Computed values

sulvanite-type Cu₃TaTe₄, temperature: 300 / r²SCAN / LTC in the direction of easiest heat flow at 300 K from the phonon Boltzmann equation at the r2SCAN level: 4.43 W m-1 K-1 / directionally averaged lattice thermal conductivity κl at 300 K for a monoisotopic composition (Peierls–Boltzmann equation, r2SCAN): 4.48 W m-1 K-1 / proportion of the scattering of heat-conducting phonons due to four-phonon processes at 300 K with the r²SCAN meta-GGA: 8.2 % / phonon mean free path at 50% cumulative lattice thermal conductivity at 300 K (BTE, r2SCAN): 70.3 nm / κph,a (300 K, r2SCAN BTE): 4.43 W m-1 K-1 / phonon thermal conductivity along b at 300 K from r²SCAN Boltzmann transport calculations: 4.43 W m-1 K-1
AlVO₄ (Cmcm) / r²SCAN / heat of formation: -2.84 eV/atom